* Ti2RhPtGa2 (P-6m2): DFT-r2SCAN net moment 0.00 μB per atom
* Fe2 Ga4 Zr3 (C2/m, monoclinic): DFT-r2SCAN net moment 0.00 μB per atom
* Cr1 H2 Li3 O2 (Cmmm, orthorhombic): DFT-r2SCAN net moment 0.00 μB per atom
* SrCoPoO5 (C2/c): r2SCAN+U net moment 0.00 μB per atom
* Ba6 Br2 I3 Rh1 (C2/m, monoclinic): r2SCAN+rVV10 net moment 0.00 μB per atom
* Fe1 Mn1 Si2 (P2$_{1}$, monoclinic): DFT-r2SCAN net moment 0.79 μB per atom
* Nb6 Rh1 V1 (Pm$\bar{3}$, cubic): DFT-r2SCAN net moment 0.23 μB per atom
* Au2 In1 Mn1 (P2/m, monoclinic): DFT-r2SCAN net moment 1.08 μB per atom